Simulation summary

* Si (silicon) [Fd-3m], substitutional Be on the Si site at a perfect 60° dislocation, Burgers vector 1/2⟨110⟩, line along ⟨110⟩, glide plane (111), core structure: glide set, with a 5/7 ring and its core atoms paired along the line, one defect per 15.4 Å of line: r²SCAN (remark: not checked against measurements) (0/-1) transition level above the bulk valence band maximum for the defect in bulk material 0.10 eV, (-1/-2) transition level above the bulk valence band maximum for the defect in bulk material 0.29 eV